Simulation summary

With SOGGA, we obtain for the (010) surface of Cd2Hg3S3Se2 (Imm2) (4.2 Å film) an ionization potential (IP) of 5.49 eV. With TM, we obtain for Pb at the In position in Ag₃In (C2/m) (sublattice concentration 1/8) a near-Fermi-level density of states (DOS, window half-width ≈ 0.4 eV) of 0.313 states/eV per atom. With SevenNet-l3i5 (machine-learned potential), we obtain for Rh₂Co₅ (R3̄m) an elastic tensor component C44 of 85.50 GPa, a Poisson's ratio from the Hill-averaged bulk and shear moduli of 0.332, a longitudinal sound speed in the polycrystalline material of 6.055 km/s, a vt (polycrystal) of 3.037 km/s and a θD from elastic constants of 444.5 K. Calculations on Li₂SrPH (Cmcm) with PBEsol yield an electron band mass of 0.77 m_0. With r²SCAN, we obtain for a neutral Pt vacancy in Mg8ScPt6 (R-3) (30-atom cell) a near-Fermi-level density of states (DOS, window half-width ≈ 0.4 eV) of 0.377 states/eV per atom. Calculations on a neutral Mg vacancy (site 2 of 4) in Mg6ZnGa (Amm2) (32-atom cell) with r²SCAN yield a near-Fermi-level density of states (DOS, window half-width ≈ 0.4 eV) of 0.327 states/eV per atom. With SevenNet-l3i5 (machine-learned potential), we obtain for Mg at the Ti position in Ti₂ZnN MAX phase (sublattice concentration 1/16) an energy of substitution of 1.64 eV. Calculations on Sc at the Pt position in Cr3Si-type Nb₃Pt (sublattice concentration 1/8) with MS-PBEl (remark: doubtful: it includes the strain energy of another functional's geometry) yield an energy of substitution of 2.53 eV. Calculations on GeSb₂Te₄ (Pbam) with r²SCAN+rVV10 yield a mean atomic volume of 33.4 Å3/atom. With HSE06, we obtain for the (010) surface plane of Sr₃SSe₂ (Immm) (12.3-Å-thick slab) a mean distance to the closest neighbouring atom of 3.048 Å, a slab thickness between the outermost nuclei of 9.426 Å and a shortest nearest-neighbor distance of 2.994 Å. With r²SCAN, we obtain for the (100) surface plane of Cs₂OsCl₅Br (I4mm) (3.6-Å-thick slab) (remark: doubtful: the reference from which the result counts may be unsound) a surface formation energy of 0.13 J/m^2. With LDA, we obtain for Ag2AsS3 (Imm2) (remark: doubtful: it includes the strain energy of another functional's geometry) an E_f of -0.13 eV atom⁻¹.